Simulation summary

With DFT-r2SCAN, we obtain for O1 Ru1 Ti2 [Cmcm] an atomic volume of 12.4 Å³/atom.

Calculations on In1 Mg3 Sr1 [I4mm] with DFT-r2SCAN yield an atomic volume of 28.9 Å³/atom.

Calculations on Al2Sn3N4 [P-3m1] with r2SCAN+rVV10 yield an atomic volume of 14.2 Å³/atom.

Calculations on FeScAlVN4 [Cm] with DFT-r2SCAN yield an atomic volume of 10.4 Å³/atom.

Calculations on Hf2 S5 [Pbcn] with r2SCAN+rVV10 yield an atomic volume of 17.5 Å³/atom.

Calculations on Bi1 Ca1 O5 P1 [P-1] with r2SCAN+rVV10 yield an atomic volume of 13.6 Å³/atom.

Calculations on La2 Mg1 Sn1 Te6 [P4mm] with r2SCAN+rVV10 yield an atomic volume of 31.0 Å³/atom.

Calculations on Ag1 Fe1 Pd6 [Fm-3m] with DFT-r2SCAN yield an atomic volume of 14.9 Å³/atom.

With DFT-r2SCAN, we obtain for Cr3 Fe1 Te6 Ti1 [R3] an atomic volume of 24.1 Å³/atom.

Calculations on ordered Hf0.5Zr2.5WRe5 [R3m] with DFT-r2SCAN yield an atomic volume of 17.5 Å³/atom.

Calculations on LaYIrO5 [C2/m] with DFT-r2SCAN yield an atomic volume of 14.3 Å³/atom.

With r2SCAN+rVV10, we obtain for S3 Te2 [P21] an atomic volume of 29.9 Å³/atom.